{"compound": "In9Sb8N", "space_group": "P1, no. 1", "method": "r²SCAN", "E_form of the lowest-energy stoichiometric antisite pair [eV]": 1.15}
{"compound": "Ga2GeSe", "space_group": "I-42d, no. 122", "method": "HSE06", "theoretical energy band gap [eV]": 1.1}